When the (010) TaMoN surface (No. 8) (film thickness 4.4 Å) is calculated with r2SCAN+D3(BJ), the surface energy σ is 3.1 J m⁻².

When the (10-10) Ru2RhAl3 surface (No. 164) (film thickness 18.2 Å) is calculated with HSE12s (remark: doubtful: it includes the strain energy of another functional's geometry), the surface energy σ is 3.0 J m⁻².